Computed values

Ta2WC3 in C2/m by PET-OMAD-S (machine-learned potential) => energy of formation -0.39 eV/atom
ordered Hf0.25Ti0.75O2 in Immm by DFT (LDA) (remark: doubtful: it includes the strain energy of another functional's geometry) => energy of formation -3.46 eV/atom